DFT results

compound	space group	system	functional	configurational energy (Ibam ordering taken as zero) [meV per atom]
LiGaSe2	Pccm, orthorhombic	Pccm order with 50% unlike pairs	r2SCAN+D3(BJ)	22.02